[r2SCAN with spin–orbit coupling] C12H6N4O2Zn (Pc): Eg (r2SCAN+SOC) = 2.48 eV
[r2SCAN with spin–orbit coupling] C₂HAg₂ClN₂S₂ (P2₁/c): Eg (r2SCAN+SOC) = 2.37 eV
[r2SCAN with spin–orbit coupling] C₁₅H₁₅FN₄O₂S₂ (P1̄): Eg (r2SCAN+SOC) = 2.82 eV
[r2SCAN with spin–orbit coupling] AgCO₂ (P2₁/c): Eg (r2SCAN+SOC) = 2.72 eV
[r2SCAN with spin–orbit coupling] Ca₂AlTaO₆ (P4mm): Eg (r2SCAN+SOC) = 3.18 eV
[r2SCAN with spin–orbit coupling] Sr3C3H2 (Cmcm): Eg (r2SCAN+SOC) = 1.11 eV
[r2SCAN with spin–orbit coupling] C₄H₆N₂O₃ (P2₁2₁2₁): Eg (r2SCAN+SOC) = 3.50 eV
[r2SCAN with spin–orbit coupling] Sn₃I₄Br₂ (P3̄m1): Eg (r2SCAN+SOC) = 1.76 eV